DD-PBE0 predicts that AlBN₂ (space group #31) has a theoretical bandgap energy of 6.05 eV.

HSE gives YPdAg₄ (space group #216) a theoretical bandgap energy of 0.00 eV.

HSE predicts that BaLaAu₂Sn₂ (space group #164) (+1% uniaxial strain along [0001]) has a theoretical bandgap energy of 0.00 eV.

LDA gives CaWO4 (space group I41/a) a theoretical bandgap energy of 4.11 eV.

r²SCAN gives ordered Mg₀.₅Zn₀.₅Se (space group #115) (+0.75% shear strain between [100] and [001]) a theoretical bandgap energy of 2.42 eV.

HSE predicts that CdSbO₂I (space group #11) has a theoretical bandgap energy of 2.28 eV.

r2SCAN+SOC gives Ge13C (space group I-4m2) (+1% biaxial strain in the (001) plane) a theoretical bandgap energy of 0.00 eV.

DD-r2SCANH gives K₂RbSc₃Se₆ (space group #8) a theoretical bandgap energy of 2.90 eV.